{"formula": "Rh₄La₂Ge₃P", "sg": "P4̄m2", "xc": "r2SCAN", "incompressibility [GPa]": 142}
{"formula": "Rh₂Mg₂La", "sg": "P4/mbm", "xc": "r2SCAN", "real part of the dielectric constant at a wavelength of 633 nm": 7.6, "Im(ε) at 633 nm": 22}
{"formula": "Al₈PdY₂", "sg": "P4/mmm", "xc": "r2SCAN", "resistivity × MFP, worst axis [×10⁻¹⁶ Ω m²]": 34.6}
{"formula": "ReFrO₄", "sg": "I4₁/a", "xc": "r2SCAN", "principal component of the electric field gradient at the oxygen site [×10²¹ V/m²]": 2.58, "EFG asymmetry parameter η at the O site": 0.06, "magnitude of the O quadrupole coupling constant [MHz]": 1.59, "highest O NQR frequency [MHz]": 0.478}
{"formula": "AlAu₁₁La", "sg": "C2/m", "xc": "r2SCAN", "imaginary dielectric function ε_2 (interband only) at 3 eV": 9.4, "imaginary dielectric function ε_2 (interband only) at 5 eV": 5.5}
{"formula": "PdIr₉W₂", "sg": "P4/mmm", "xc": "r2SCAN", "modulus of elasticity in shear [GPa]": 207, "tensile modulus [GPa]": 519, "transverse contraction ratio": 0.25, "density [g/cm³]": 21.1, "bulk modulus [GPa]": 350, "A^U": 0.20}
{"formula": "ZnBa₂N", "sg": "Pnma", "xc": "r2SCAN+rVV10", "E_f [eV atom⁻¹]": -0.46}
{"formula": "Pd₄NiFe", "sg": "C2/m", "xc": "r2SCAN", "single-crystal elastic constant C11 [GPa]": 311, "single-crystal elastic constant C12 [GPa]": 104, "single-crystal elastic constant C13 [GPa]": 142, "single-crystal elastic constant C22 [GPa]": 282, "single-crystal elastic constant C23 [GPa]": 144, "single-crystal elastic constant C33 [GPa]": 239}
{"formula": "WMo14Al", "sg": "P4/mmm", "xc": "r2SCAN", "average QTAIM atomic volume of W [Å³]": 16.8, "average QTAIM atomic volume of Mo [Å³]": 15.9, "average QTAIM atomic volume of Al [Å³]": 9.5}
{"formula": "NaVAsO₇C", "sg": "P2₁", "xc": "r2SCAN+U", "average QTAIM atomic volume of Na [Å³]": 9.4, "average QTAIM atomic volume of V [Å³]": 7.1, "average QTAIM atomic volume of C [Å³]": 3.5, "average QTAIM atomic volume of As [Å³]": 7.7, "average QTAIM atomic volume of O [Å³]": 16.4}
{"formula": "CsRbPtH2", "sg": "R3m", "xc": "r2SCAN+rVV10", "E_f [eV atom⁻¹]": -0.35}
{"formula": "Pt₂NiFe₃", "sg": "C2/m", "xc": "r2SCAN", "density [g/cm³]": 12.9}
{"formula": "NaB₃H₈ (sodium octahydrotriborate)", "sg": "Pmn2₁", "xc": "r2SCAN+rVV10", "electron m* (∥ c) [mₑ]": 1.4, "m_e*[100] [mₑ]": 1.5, "conduction-band effective mass along b [mₑ]": 4.1}
{"formula": "Bi₂Rh₃La", "sg": "P2₁/m", "xc": "r2SCAN", "avg. Bader charge (La) [e]": 1.48, "avg. Bader charge (Rh) [e]": -0.61, "avg. Bader charge (Bi) [e]": 0.18}
{"formula": "C12H10CoN8", "sg": "P-1", "xc": "r2SCAN+rVV10", "distance between the nearest carbon and hydrogen atoms [angstrom]": 1.08, "first-neighbor distance r(N–N) [angstrom]": 1.15, "distance between the nearest carbon and nitrogen atoms [angstrom]": 1.34, "distance between the nearest cobalt and nitrogen atoms [angstrom]": 2.08}
{"formula": "C₁₆H₁₂O₅", "sg": "P1̄", "xc": "r2SCAN+rVV10", "valence-band separation E_v1 − E_v2 [eV]": 0.20}
{"formula": "HfZrNi4", "sg": "F-43m", "xc": "r2SCAN", "average volume per atom [Å³ per atom]": 13.6}
{"formula": "CuFeCaC", "sg": "P4/nmm", "xc": "r2SCAN", "maximum sphere-projected spin moment [μB]": 0.90}
{"formula": "Ca₆N₃I₂Br", "sg": "P3̄m1", "xc": "HSE06", "calculated minimum vertical gap between the valence and conduction bands [eV]": 3.49, "calculated band gap with SOC [eV]": 3.17, "calculated minimum direct band gap with spin-orbit coupling [eV]": 3.27}
{"formula": "SmBi2O4Cl", "sg": "P4/mmm", "xc": "HSE06", "remark": "4f levels left out", "calculated minimum vertical gap between the valence and conduction bands [eV]": 2.73, "calculated band gap with SOC [eV]": 2.16, "calculated minimum direct band gap with spin-orbit coupling [eV]": 2.59}
{"formula": "SnO2", "sg": "Pbcn", "xc": "r2SCAN", "average QTAIM atomic volume of Sn [Å³]": 9.9, "average QTAIM atomic volume of O [Å³]": 13.1}
{"formula": "Fe₄Li₂₁O₁₆", "sg": "C2", "xc": "r2SCAN+U", "avg. Bader charge (Li) [e]": 0.88, "avg. Bader charge (Fe) [e]": 1.60, "avg. Bader charge (O) [e]": -1.55}
{"formula": "ReRb₂H₉", "sg": "P6̄2m", "xc": "HSE06", "calculated band gap [eV]": 6.22}
{"formula": "TiHf₂", "sg": "Pnma", "xc": "r2SCAN", "Hf 5d orbital occupancy per atom": 3.1, "mean energy of the filled hafnium 5d states measured from the Fermi level [eV]": -1.81, "Ti 3d orbital occupancy per atom": 2.9, "mean energy of the filled titanium 3d states measured from the Fermi level [eV]": -1.37}
{"formula": "Y2MgAg", "sg": "P4/mmm", "xc": "r2SCAN", "remark": "metallic, and in good metals electrons carry most of the heat", "electronic contribution to the thermal conductivity at room temperature (Wiedemann–Franz law) [W/(m·K)]": 18, "B/G": 1.76, "longitudinal sound velocity [km s⁻¹]": 4.39, "speed of sound (transverse waves) [km s⁻¹]": 2.50, "Debye velocity [km s⁻¹]": 2.78, "Debye temp. [K]": 281, "minimum lattice thermal conductivity [W/(m·K)]": 0.60}
{"formula": "ZnCdNaF₆", "sg": "P4₂nm", "xc": "r2SCAN", "average volume per atom [Å³ per atom]": 13.3}
{"formula": "ordered In₀.₅Al₀.₅As", "sg": "R3m", "xc": "r2SCAN+rVV10", "average QTAIM atomic volume of In [Å³]": 22.3, "average QTAIM atomic volume of Al [Å³]": 8.0, "average QTAIM atomic volume of As [Å³]": 35.4}
{"formula": "Mg₆ScY₃", "sg": "P2₁/m", "xc": "r2SCAN", "E_f [eV atom⁻¹]": -0.07}
{"formula": "MnSrN₂", "sg": "P2₁/c", "xc": "r2SCAN", "principal component of the electric field gradient at the strontium site [×10²¹ V/m²]": -7.22, "EFG asymmetry parameter η at the Sr site": 0.66, "magnitude of the Sr quadrupole coupling constant [MHz]": 53.2, "highest Sr NQR frequency [MHz]": 8.56, "principal component of the electric field gradient at the manganese site [×10²¹ V/m²]": -3.64, "EFG asymmetry parameter η at the Mn site": 0.84}
{"formula": "In6S7", "sg": "P21/m", "xc": "r2SCAN", "single-crystal elastic constant C11 [GPa]": 78.7, "single-crystal elastic constant C12 [GPa]": 27.2, "single-crystal elastic constant C13 [GPa]": 30.9, "single-crystal elastic constant C22 [GPa]": 94.2, "single-crystal elastic constant C23 [GPa]": 30.1, "single-crystal elastic constant C33 [GPa]": 58.9}
{"formula": "Sc3Rh2Ge3", "sg": "Cmcm", "xc": "r2SCAN", "average volume per atom [Å³ per atom]": 17.5}
{"formula": "TlAgSbTe3", "sg": "P21/m", "xc": "r2SCAN+rVV10", "plasma frequency [eV]": 1.89, "r.m.s. Fermi speed [×10⁵ m/s]": 3.25, "ρλ [×10⁻¹⁶ Ω m²]": 47.5, "minimum plasma frequency [eV]": 1.39, "maximum Drude plasma frequency [eV]": 2.45, "resistivity × MFP along the best axis [×10⁻¹⁶ Ω m²]": 29.4}